Computed values

Task: estimate the ωB97X-D3(BJ) result for gaseous Zr(NMe2)3(SMe) (name: tris(dimethylamido)(methanethiolato)zirconium).
Answer: zero-point energy 7.758 eV

Q: What does HSE06 on r2SCAN+rVV10 geometries give for polar o-HfO₂ with 6.25% of the cations replaced by La and 1.56% of the O sites left vacant as compensation ((111) film at -1% biaxial strain, one quasi-random Hf30La2O63 cell, uniform polarization reversal with the polar and spacer layers swapping roles)?
A: The computed band gap (at the transition state) is 5.65 eV.